When an extra S atom in amorphous TaN (mean over cells, most stable site half filled in equilibrium with ideal triplet S2 gas) is calculated with RPBE on rescaled r2SCAN geometries (remark: not checked against measurements; the glass itself settled at a site, which makes this unsure; a most stable site has a host atom moved to another place, and a lower one may have been missed; a cell of the glass isn't fully settled; a learned potential made the glass), the common logarithm of the gas pressure p (bar) at 25 °C is -34.2, the common logarithm of the gas pressure p (bar) at 100 °C is -25.3 and the common logarithm of the gas pressure p (bar) at 400 °C is -9.7. We ran DFT (r2SCAN) on an extra F atom in amorphous Ta50Si20N30 (mean over cells, most stable site half filled in equilibrium with ideal F2 gas) (remark: not checked against measurements; a most stable site has a host atom moved to another place, and a lower one may have been missed; the glass itself settled at a site, which makes this unsure; a learned potential made the glass) and found that its common logarithm of the gas pressure p (bar) at 25 °C is -106.8, its common logarithm of the gas pressure p (bar) at 100 °C is -83.7 and its common logarithm of the gas pressure p (bar) at 400 °C is -42.7. When an extra F atom in amorphous W2C (mean over cells, most stable site half filled in equilibrium with ideal F2 gas) is calculated with DFT (r2SCAN) (remark: not checked against measurements; the glass itself settled at a site, which makes this unsure; a most stable site has a host atom moved to another place, and a lower one may have been missed; the search's rougher settings may have chosen the wrong site or path; a learned potential made the glass), the common logarithm of the gas pressure p (bar) at 25 °C is -61.6, the common logarithm of the gas pressure p (bar) at 100 °C is -47.5 and the common logarithm of the gas pressure p (bar) at 400 °C is -22.6. When one additional He atom incorporated in an amorphous Ti35Al15N50 matrix (mean over cells, most stable site half filled in equilibrium with ideal He gas) is calculated with PBEsol on rescaled r2SCAN geometries (remark: not checked against measurements; the glass itself settled at a site, which makes this unsure; a most stable site has a host atom moved to another place, and a lower one may have been missed; a learned potential made the glass), the common logarithm of the gas pressure p (bar) at 25 °C is 16.6, the common logarithm of the gas pressure p (bar) at 100 °C is 14.5 and the common logarithm of the gas pressure p (bar) at 400 °C is 10.5. We ran DFT (r2SCAN) on one additional F atom incorporated in an amorphous Ta36Si14N50 matrix (in equilibrium with ideal F2(g), most favorable site 50% filled, mean across cells) (remark: not checked against measurements; a cell of the glass isn't fully settled; a most stable site has a host atom moved to another place, and a lower one may have been missed; a learned potential made the glass) and found that its common logarithm of the gas pressure p (bar) at 25 °C is -130.2, its common logarithm of the gas pressure p (bar) at 100 °C is -102.3 and its common logarithm of the gas pressure p (bar) at 400 °C is -52.9. We ran PBEsol on rescaled r2SCAN geometries on one additional F atom incorporated in an amorphous Ru70Ta30 matrix (in equilibrium with ideal F2(g), most favorable site 50% filled, mean across cells) (remark: not checked against measurements; the glass itself settled at a site, which makes this unsure; a most stable site has a host atom moved to another place, and a lower one may have been missed; a learned potential made the glass) and found that its common logarithm of the gas pressure p (bar) at 25 °C is -47.2, its common logarithm of the gas pressure p (bar) at 100 °C is -36.0 and its common logarithm of the gas pressure p (bar) at 400 °C is -16.3. When an extra Cl atom in amorphous W4N (mean over cells, most stable site half filled in equilibrium with ideal Cl2 gas) is calculated with RPBE on rescaled r2SCAN geometries (remark: not checked against measurements; a most stable site has a host atom moved to another place, and a lower one may have been missed; a learned potential made the glass), the common logarithm of the gas pressure p (bar) at 25 °C is 52.6, the common logarithm of the gas pressure p (bar) at 100 °C is 44.0 and the common logarithm of the gas pressure p (bar) at 400 °C is 28.6.